transition-state theory on r2SCAN+rVV10 gives tetrakis(dimethylamido)hafnium adsorbed on ruthenium (0001) surface with an ordered (2×2) oxygen adlayer in hcp hollows at 1/4 monolayer coverage (1.01 nm² supercell, gas pressure 10 Pa) (remark: not checked against measurements; crowded by its periodic images) a log10 of the equilibrium fractional coverage of the molecular (non-dissociated) precursor state at 250 °C, ignoring its reactions of 0.0.
transition-state theory on ωB97M-V//r2SCAN+rVV10 gives AsH3 adsorbed on methylated amorphous SiO2 with 2.8 × 10¹⁴ Si-CH3/cm² and 1.4 × 10¹⁴ OH/cm² (SiOCH model) (1.45 nm² supercell, gas pressure 10 Pa) (remark: not checked against measurements; one patch of a glass that a learned potential made; the slab may have a lower form) a log10 of the equilibrium fractional coverage of the molecular (non-dissociated) precursor state at 250 °C, ignoring its reactions of -7.3.
transition-state theory on ωB97M-V//r2SCAN+rVV10 predicts that bis(ethylcyclopentadienyl)ruthenium adsorbed on a full inhibitor layer of acetic acid (bound by AcOH + OH* → C2H3O2* + H2O; 5.4 per nm²) on a-Al2O3 with an OH site density of 7.2 sites/nm² (1.11 nm² supercell, gas pressure 10 Pa) (remark: not checked against measurements; crowded by its periodic images; one patch of a glass that a learned potential made; the reference layer relaxed to a lower form; the slab has a lower form; with estimated vibrations) has a log10 of the equilibrium fractional coverage of the molecular (non-dissociated) precursor state at 250 °C, ignoring its reactions of -6.4.
transition-state theory on r2SCAN+rVV10 predicts that 1,2-ethanedithiol adsorbed on a-HfO2 with an OH site density of 6.7 sites/nm² (1.19 nm² supercell, gas pressure 10 Pa) (remark: not checked against measurements; one patch of a glass that a learned potential made) has a log10 of the equilibrium fractional coverage of the molecular (non-dissociated) precursor state at 250 °C, ignoring its reactions of -2.5.
transition-state theory on optB88-vdW//r2SCAN+rVV10 gives SiH3Cl adsorbed on Si(100)-2×1:H, with a single H on every dimer atom (1.18 nm² supercell, gas pressure 10 Pa) (remark: not checked against measurements) a log10 of the equilibrium fractional coverage of the molecular (non-dissociated) precursor state at 250 °C, ignoring its reactions of -8.6.
transition-state theory on HSE06-D3(BJ)//r2SCAN+rVV10 gives tricarbonyl(trimethylenemethane)ruthenium adsorbed on a full inhibitor layer of HCOOH (bound by HCOOH + NH2* → CHO2* + NH3; 4.3 per nm²) on amorphous Si3N4 with 4.3×10¹⁴ cm⁻² NH2 and 4.3×10¹⁴ cm⁻² NH (1.16 nm² supercell, gas pressure 10 Pa) (remark: not checked against measurements; one patch of a glass that a learned potential made; the slab has a lower form; with estimated vibrations) a log10 of the equilibrium fractional coverage of the molecular (non-dissociated) precursor state at 250 °C, ignoring its reactions of -8.2.
transition-state theory on optB88-vdW//r2SCAN+rVV10 predicts that bis(cyclopentadienyl)dimethylhafnium adsorbed on a full inhibitor layer of ethanol (bound by EtOH → C2H5O* + ½ H2; 6.7 per nm²), less one molecule per cell, on bare W(110) (1.48 nm² cell, gas at 10 Pa) (remark: not checked against measurements; the reference layer relaxed to a lower form; with estimated vibrations) has a log10 of the equilibrium fractional coverage of the molecular (non-dissociated) precursor state at 250 °C, ignoring its reactions of -7.1.
transition-state theory on rev-vdW-DF2//r2SCAN+rVV10 gives MoOCl4 adsorbed on a full inhibitor layer of butylphosphonic acid (bound by BuPO3H2 → PC4H10O3* + ½ H2; 5.9 per nm²) on bare Mo(110) surface (1.54 nm² supercell, gas pressure 10 Pa) (remark: not checked against measurements; each molecule is taken to wait as the bound ion; the adsorbed precursor is ionized, so this holds only at about one per cell; with estimated vibrations) a log10 of the equilibrium fractional coverage of the molecular (non-dissociated) precursor state at 400 °C, ignoring its reactions of -1.4.
transition-state theory on rev-vdW-DF2//r2SCAN+rVV10 predicts that acetic acid adsorbed on bare Cu(111) surface (0.88 nm² supercell, gas pressure 10 Pa) (remark: this method missed its lab check on desorption) has a log10 of the equilibrium fractional coverage of the molecular (non-dissociated) precursor state at 250 °C, ignoring its reactions of -7.9.
transition-state theory on rev-vdW-DF2//r2SCAN+rVV10 predicts that tricarbonyl(trimethylenemethane)ruthenium adsorbed on a full inhibitor layer of butanethiol (bound by BuSH → C4H9S* + H*; 5.1 per nm²), less one molecule per cell, on pristine C54-TiSi2(001) (1.57 nm² supercell, gas pressure 10 Pa) (remark: not checked against measurements; the slab has a lower form; with estimated vibrations) has a log10 of the equilibrium fractional coverage of the molecular (non-dissociated) precursor state at 250 °C, ignoring its reactions of -10.0.
transition-state theory on r2SCAN+rVV10 predicts that bis(tert-butylimido)bis(dimethylamido)molybdenum adsorbed on a full inhibitor layer of 3-hexyne (bound by hexyne → C6H9* + ½ H2; 2.8 per nm²), less one molecule per cell, on bare TiN(100) (1.78 nm² cell, gas at 10 Pa) (remark: not checked against measurements; with estimated vibrations) has a log10 of the equilibrium fractional coverage of the molecular (non-dissociated) precursor state at 250 °C, ignoring its reactions of -6.4.